DFT results

PtS2 in P21/c, gap: HSE06, wavelength: 1550, thickness: 500 by PBE with spin-orbit coupling, by independent particles and with the shift to HSE06's gap, at 1550 nm → real part of the refractive index at 1550 nm including spin-orbit effects (provided the direct gap exceeds the photon energy) 3.12, birefringence at 1550 nm (if below the direct band gap, with SOC) 0.895